Task: estimate the DFT-r2SCAN result for the (112̄0) surface of 15R-zinc monosulfide [No. 160] (t_film = 3.8 Å).
Answer: E_vac − E_CBM 2.90 eV
Measurements on ZnS (phase not stated) find an electron affinity of 3.9 eV (300 K).

Task: estimate the DFT-PBEsol result for the (112̄0) surface of GaBP₂ [No. 156] (t_film = 5.2 Å).
Answer: E_vac − E_CBM 5.31 eV

Task: estimate the optB88-vdW result for the (110) surface of Ta2O5 [Cmmm] (7.4 Å film).
Answer: E_vac − E_CBM 4.11 eV
In the lab, Ta2O5 (phase not stated) shows an electron affinity of 3.3 eV.

Task: estimate the HSE06@PBE result for a sheet of Ga2TeS (remark: doubtful).
Answer: E_vac − E_CBM 4.38 eV